Calculated properties

## α-cristobalite SiO2(101) with 4.9 single silanols per nm², reaction Zr-O-H* + LaCp3 → Zr-O-La(C5H5)2* + CpH (next cycle's ligand exchange; following O-H* + ZrCl4 → O-ZrCl3* + HCl and then O-ZrCl3* + H2O → O-ZrCl2(OH)* + HCl and then O-ZrCl2(OH)* + H2O → O-ZrCl(OH)2* + HCl and then O-ZrCl(OH)2* + H2O → O-Zr(OH)3* + HCl; the grafted Zr is bonded to one O and one OH of the surface), 1.63 nm² cell
rev-vdW-DF2//r²SCAN+rVV10 results
remark: r2SCAN+rVV10 missed its lab check on barriers
activation energy from the adsorbed state: 0.56 eV
TS energy relative to isolated reactants: -0.76 eV
ΔE‡_rev (adsorbed products → TS): 0.56 eV
effective activation barrier E_eff (maximum height of any state above any preceding state, desorption included): 0.79 eV

## reaction Zr(N(CH3)2)3Cp(g) + Si2H6(g) → ZrSi2(s) + 3 CH3NCH2(g) + 5/2 C2H4(g) + 2 H2(g)
optB88-vdW//rev-vdW-DF2 results
remark: this method missed its lab check, putting depositions too far uphill
electronic energy of reaction: 3.86 eV
Gibbs free energy change at 200 °C for gaseous reactants and products each at 1 bar: -0.13 eV
Gibbs free energy change at 300 °C for gaseous reactants and products each at 1 bar: -0.90 eV
Gibbs free energy change at 400 °C for gaseous reactants and products each at 1 bar: -1.66 eV

## clean (0001) face of beta-Si3N4, etch step *Si + *NH2 + HBr(g) → *Si-Br + NH3(g) (HBr turning NH2 into NH3; once the site has reacted with 2 HBr), in-plane cell area of 1.50 nm²
rev-vdW-DF2//r²SCAN+rVV10 results
remark: not checked against measurements; the surface is metastable, as it has a lower form
reactant adsorption energy (negative if bound): -0.83 eV
final-state energy relative to the separated reactants (products still adsorbed): -2.07 eV

## the gas-phase protolysis TaHCp2Cl2 + HCl → TaCp2Cl3 + H2
transition-state theory with Eckart tunneling on PBE0-D3(BJ)//ωB97X-D3(BJ) results
remark: the same calculation in ωB97M-V missed its lab check on rates
log10 k at 100 °C (high-pressure limit, k in cm³ molecule⁻¹ s⁻¹): -26.7
log10 k at 200 °C (high-pressure limit, k in cm³ molecule⁻¹ s⁻¹): -24.0
log10 k at 300 °C (high-pressure limit, k in cm³ molecule⁻¹ s⁻¹): -22.2
log10 k at 400 °C (high-pressure limit, k in cm³ molecule⁻¹ s⁻¹): -20.9

## 4H-SiC(0001), with one H on each top Si atom, etch step (*C)3Si• + SF4(g) → (*C)3SiF + SF3(g) (the dangling bond taking F from SF4), 0.98 nm² cell
r²SCAN+rVV10 results
remark: on the hexagonally stacked one of this polytype's two terraces; charges from the smooth valence density
Bader charge of the reacting Si atom at the transition state: 2.33 e
Bader charge of the reacting S atom at the transition state: 2.38 e
Bader charge of the reacting F atom at the transition state: -0.68 e

## gaseous Hf(NMe2)3(OAc), name: (acetato)tris(dimethylamido)hafnium
G0W0@ωB97X-D3(BJ)//ωB97X-D3(BJ) results
remark: not checked against measurements
binding energy of occupied level 19 counted down from the HOMO, degenerate levels counted once: 18.5 eV
binding energy of occupied level 20 counted down from the HOMO, degenerate levels counted once: 19.6 eV
binding energy of occupied level 21 counted down from the HOMO, degenerate levels counted once: 22.5 eV
binding energy of occupied level 22 counted down from the HOMO, degenerate levels counted once: 24.3 eV
binding energy of occupied level 23 counted down from the HOMO, degenerate levels counted once: 26.8 eV
binding energy of occupied level 24 counted down from the HOMO, degenerate levels counted once: 30.2 eV

## subsurface H_i beneath Ni/Si-terminated NiSi(010), b < a < c setting, least strongly bound H of an adlayer of 10.4 nm⁻² (6/cell), others kept on the surface, lowest-energy subsurface site ≤ 2.15 Å deep
r²SCAN+rVV10 on rescaled rev-vdW-DF2 geometries results
remark: the same calculation in rev-vdW-DF2 missed its lab check on pure metals
energy with respect to surface-adsorbed H: 0.96 eV

## freestanding (0001)-oriented film of wurtzite GaN (P63mc, 6 cation layers thick), 2×2 supercell, 4 OH⁻ adsorbed on the positive surface and as many H⁺ on the negative surface per 35 Å² cell
r²SCAN+rVV10 results
remark: not checked against measurements; the relaxation didn't fully converge
polar displacement at the film centre normalised to bulk, projected on the bulk polarisation direction: 109 %
modulus of the in-plane polar displacement uIP (cations relative to anions, slab centre): 0.000 Å
relative cation–anion displacement at the centre of the film (positive for cations shifted towards the positive surface): 0.699 Å

## IGZO (ZnInGaO4) (space group R3m), W replacing In, ordered supercell, q = +2, 1 unpaired e⁻, free carriers excluded as phonon scatterers, 1×10²⁰ defects/cm³, averaged over all directions
PBEsol (partly with r²SCAN force constants) + T-matrix and Boltzmann transport results
remark: the same calculation in r2SCAN missed its lab check on dopants that give free carriers; the defect's scattering is probably a little low; leaves out scattering by the defect's spin or reorientation; the change in the bonds probably reaches beyond the atoms calculated; the real, disordered material conducts heat much less well; sensitive to a small gap between the defect's levels
lattice thermal conductivity at 300 K with a boundary scattering length of 20 nm: 4.46 W m-1 K-1
lattice thermal conductivity at 300 K with a boundary scattering length of 100 nm: 7.13 W m-1 K-1
lattice thermal conductivity at 300 K with a boundary scattering length of 1000 nm: 11.4 W m-1 K-1

## the gas-phase dissociation SeH(NHtBu)⁺ → Se(NHtBu) + H⁺
ωB97M-V//ωB97X-D3(BJ) results
remark: not checked against measurements; the ion is at best metastable
dissociation energy (T = 0 K): 8.45 eV

## N vacancy with added O near the interface of Si3N4 on the polar faces of Al0.25Ga0.75N, in Al0.25Ga0.75N, 3.9 Å from the metal-polar Al0.25Ga0.75N(0001)/Si3N4 interface (no. 1)
HSE06 results
remark: one site in one model
M_tot (spin) for charge state 0: 1 Bohr magnetons
nearest-neighbor distance of the O atom, to Ga, charge state 0: 1.886 Å
Q(O) from IAO analysis, charge state 0: -0.73 e
largest atomic Hirshfeld spin population, on Ga, charge state 0: 0.31 Bohr magnetons

## amorphous InZnO_x (In/Zn = 1/2), In atom (with a share of the trapped electrons; neighbours O at 2.17, 2.20, 2.26 and 2.29 Å; nearest metal Zn at 2.76 Å; 2.33 Å from the defect) at an O vacancy holding one H (charge -1; as H on metal; the missing O was bonded to 2 In and 2 Zn; nearest metals Zn at 1.9 Å, In at 2.1 Å, In at 2.3 Å, Zn at 2.7 Å and Zn at 3.2 Å)
r2SCAN results
remark: not checked against measurements; a learned potential made the glass; it may ionize in a larger cell; metals trap two of the electrons, and in HSE06 such forms are almost never as stable as charge +1; without the cell's charged background, about 0.2 eV higher per unit of positive charge; with the core hole its sign may differ
initial-state In 1s binding energy relative to the average for indium in the defect-free film: 0.17 eV
initial-state ΔBE(In 1s) vs. the same atom without the defect: -0.08 eV

## aminated monoclinic HfO2(001), with 3.8 bridging NH2 and 3.8 bridging OH per nm², surface Hf atom (bonded to 5 O and N, and to O of the adsorbate; 1.2 Å below the adsorbate-free surface's top heavy atom) beside reacted H2O (split into OH (on Hf) and H (on N)), coverage 0.95 per nm²
r²SCAN ΔSCF on r²SCAN+rVV10 geometries results
remark: its lab check passed, but had no case like this; the surface is metastable, as it has a lower form; its calibration, in a metal, may not carry over; other products may be lower; less sure for a transition metal in a compound
Hf 4f7/2 BE (vs. E_vac of the adsorbate-free surface, one-point calibration to experiment): 20.77 eV

## germanium (Ge), substitutional N dopant complexed with a substitutional In dopant, at the measured lattice, charge -1, spin 1/2, about C3v symmetry, nucleus: In with 1 N at 2.32 Å and 3 Ge at 2.60 Å, part of the defect, 3.46 Å from the atom with the most spin
HSE06 results
remark: the cell is far too small for this state; sensitive to the k-mesh; rough, as it's sensitive to the k-mesh; the isotropic part lacks core polarization
¹¹⁵In isotropic hyperfine constant: -21.7 MHz
axial component of the ¹¹⁵In hyperfine tensor, (A∥ − a_iso)/2: 8.38 MHz

## H3PO4 attack on an AlF2(H2O)-NHAl(OH)2(H2O) cluster representing AlN with Al–N bond rupture in aqueous medium, plus 3 explicit H2O, etchant conc. 1 M, route beginning with attachment of the incoming group to the metal
r²SCAN-D4/SMD//B3LYP-D4 results
remark: this method missed its lab check; includes the metal's uptake of water; the metal may hold too few waters; forms with a further bridge, which can be much lower, were left out
G(reactant complex) − G(separated reactants) at 25 °C: -44.7 kJ/mol
ΔG‡(TS1) vs. separated reactants (Al–O formation, 25 °C): -20.1 kJ/mol
intermediate free energy referenced to the free reactants (bond not yet broken, entering group other than water bonded to the metal, 25 °C): -59.4 kJ/mol
G_rel of the product complex (25 °C, reference: infinitely separated reactants): -119.9 kJ/mol

## HF-induced scission of the Si–O linkage of Si(OH)3-OH in the aqueous phase, 4 additional explicit water molecules, 1 M etchant, associative mechanism
B3LYP-D4/C-PCM results
remark: this method missed its lab check
rise in G at 25 °C evaluated between the same two points as the ωB97M-V barrier: 58.7 kJ/mol

## aluminium nitride (AlN), Fe interstitial, charge state +3, 1 unpaired electron, free-carrier scattering neglected, defect concentration 1 × 10²⁰ cm⁻³
PBEsol (partly with r²SCAN force constants) + T-matrix and Boltzmann transport results
remark: the same calculation in r2SCAN missed its lab check on dopants that give free carriers; the defect's scattering is probably a little low; leaves out scattering by the defect's spin or reorientation
⟨τph-def⁻¹⟩ at 2 THz: 0.98 ns⁻¹
⟨τph-def⁻¹⟩ at 3 THz: 5.9 ns⁻¹
⟨τph-def⁻¹⟩ at 4 THz: 23 ns⁻¹
⟨τph-def⁻¹⟩ at 6 THz: 130 ns⁻¹
⟨τph-def⁻¹⟩ at 8 THz: 150 ns⁻¹
⟨τph-def⁻¹⟩ at 12 THz: 230 ns⁻¹

## m-phase Hf0.5Zr0.5O2 (P21/c) containing lanthanum at 6.25% and tungsten at 3.12% of all cations, 0 GPa, Zr15Hf14La2WO64 quasirandom supercell, single configuration
HSE06 on r²SCAN+rVV10 geometries results
remark: not checked against measurements
calculated Eg (counting any defect levels): 3.95 eV

## non-crystalline In–Ga–Zn oxide with [In]:[Ga]:[Zn] = 2:1:2, Ga atom (bonded to 4 O; 3.76 Å from the defect) at interstitial H (charge +1; as a hydroxyl; nearest metals In at 2.5 Å, In at 2.5 Å, In at 2.7 Å, Zn at 3.0 Å and In at 3.3 Å)
HSE06 on r²SCAN geometries results
remark: such values missed their lab check; a learned potential made the glass
⁷¹Ga NMR quadrupolar coupling parameter C_Q: -11.0 MHz

## non-crystalline In–Ga–Zn oxide with [In]:[Ga]:[Zn] = 2:1:1, O atom (bonded to 3 In and 1 Zn; 3.85 Å from the defect) at an O vacancy with one H 2.1 Å away (charge -1; as H on metal; the missing O was bonded to 2 In and 1 Ga; the metals nearest to the vacant site are Ga at 1.5 Å, In at 1.7 Å, In at 2.3 Å, Ga at 3.8 Å and In at 3.9 Å)
r2SCAN results
remark: such values missed their lab check; a learned potential made the glass; metals trap two of the electrons, and in HSE06 such forms are almost never as stable as charge +1
¹⁷O quadrupolar coupling constant C_Q: -1.80 MHz
asymmetry parameter of the nuclear quadrupole interaction: 0.14

## hafnium zirconate (HfZrO4) (space group Pc), La replacing Hf complexed with C replacing O, polar orthorhombic phase, Hf and Zr in alternate (001) planes, charge 0, spin 1/2, on the O site with 2 Hf and 2 Zr at a mean 2.19 Å, about C1 symmetry, nucleus: Zr with 7 O at 2.00 to 2.58 Å and 1 C at 2.15 Å, 2.15 Å from the atom with the most spin
DD-PBE0 on HSE06 geometries results
remark: this charge is never the stable one; the isotropic part lacks core polarization
b(⁹¹Zr) (axial hf coupling, A∥ = a + 2b): -1.30 MHz

## CoYSi2 (space group Cmcm)
RPBE + Boltzmann transport results
remark: the same calculation in r2SCAN missed its lab check
ρph along the a axis at 295 K: 22.6 μΩ cm
electrical resistivity due to phonon scattering at 295 K, current along b: 77.4 μΩ cm
phonon-limited electrical resistivity along c at 295 K: 17.0 μΩ cm
average electrical resistivity over crystal directions at 295 K, phonon scattering only: 25.9 μΩ cm

## grain-boundary Re in fcc Cu, S11 (113)[1-10] symmetric tilt boundary, one impurity atom per 0.85 nm²
RPBE results
remark: the same calculation in r2SCAN missed its lab check
E_seg,min (from a bulk Cu substitutional site, negative if bound): -0.03 eV

## an intermediate of the gas-phase protolysis MoO(NH2)2Cl2 + NH3 → MoO(NH2)3Cl + HCl, singlet, whose only reacting bonds are the old H-N and the new Mo-N
PBE0-D3(BJ)//ωB97X-D3(BJ) results
remark: not checked against measurements
ΔH_298 with respect to the isolated reactants: -1.7 kJ/mol

## the reaction CH3CCHCCH2* → CH2CCHCCH2* + H* on Al/Cu-terminated η2-CuAl(001) (axes b < c < a)
r²SCAN+rVV10//rev-vdW-DF2 results
remark: the same calculation in rev-vdW-DF2 missed its lab check
reaction barrier measured from the adsorbed reactant: 1.39 eV

## pristine (111) facet of Rh, ordered monolayer of the alkyne C10H18 (R-C≡CH → RCC* + ½ H2, R = octyl), 1-molecule cell, 5.36 molecules/nm²
rev-vdW-DF2 results
tail gauche bond count: 0 per cell
average number of bonds formed with the substrate: 5 per molecule
mean bonding distance between carbon in the molecule and rhodium in the surface: 2.06 Å

## aqueous conversion of [Cu(C3H4N2)3(H2O)2]²⁺ (square pyramidal, doublet, ligand bound by 3 ring N, protonated at ring N ×3) to [Cu(C3H4N2)3(H2O)3]²⁺ (octahedral, doublet, ligand bound by 3 ring N, protonated at ring N ×3), balanced by liquid water; ligand, in any protonation state: imidazole
ωB97M-V/SMD//B3LYP-D4 with 12 explicit outer waters and a learned potential's vibrations results
remark: not checked against measurements; unsure by about 10 kJ/mol
standard Gibbs energy change at 25 °C: 6.0 kJ/mol

## non-crystalline In–Ga–Zn oxide with [In]:[Ga]:[Zn] = 1:1:2, Zn atom (bonded to 4 O; 3.91 Å from the defect) at an O vacancy holding two H (charge +2; as one H on metal and a hydroxyl; the missing O was bonded to 2 In and 2 Zn; nearest metals Zn at 1.9 Å, In at 2.2 Å, In at 2.5 Å, Zn at 2.6 Å and Ga at 3.3 Å)
r2SCAN results
remark: such values missed their lab check; a learned potential made the glass
QCC C_Q for Zn-67: 14.2 MHz
asymmetry parameter of the nuclear quadrupole interaction: 0.29

## pristine (0001) face of the α polymorph of Al2O3, ordered monolayer of the thiol C12H23F3S (R-SH → RS* + H*, R = 12,12,12-trifluorododecyl, H* on a surface anion), 3-molecule cell, 3.83 molecules/nm²
BEEF-vdW on rev-vdW-DF2 geometries results
remark: not checked against measurements; protons moved, so the layer isn't quite the equation's product; includes a rearrangement of the surface; a surface atom has sunk, which raises the work function, and another form may be as low
monolayer formation energy per molecule from the uncoated substrate and the vapor (negative values favorable): -2.13 eV

## reaction AlH(CH3)2* → AlH(CH3)* + CH3* on Al-terminated RuAl(100) precovered with 3.1 (Cp) per nm², A = 1.61 nm²
optB88-vdW//rev-vdW-DF2 results
remark: the same calculation in rev-vdW-DF2 missed its lab check on clean surfaces' barriers; an adsorbed state may be short-lived; no saddle, and the path may rise further
energy barrier of the proposed pathway from the adsorbed reactant: 0.63 eV

## Zn-doped SrZrO3 perovskite (1 Zn replacing Sr per 8 f.u.), no residual stress, S.G. Pm
r²SCAN+rVV10 results
remark: not checked against measurements
effective co-ordination number of zinc: 3.8
largest Zn displacement magnitude u_max from ideal positions: 0.83 Å
average Zr bond length: 2.098 Å
shortest Zr–ligand distance: 2.038 Å
effective co-ordination number of zirconium: 5.9
largest Zr displacement magnitude u_max from ideal positions: 0.12 Å

## ZnMgSe2 (space group P-4m2), Pt replacing Mg, atomically ordered alloy, each species in equilibrium with its pure elemental phase
rev-vdW-DF2 with HSE06 band edges results
remark: not checked against measurements
defect formation energy at mid-gap: 4.08 eV
equilibrium charge state for a mid-gap Fermi level: 0.00 e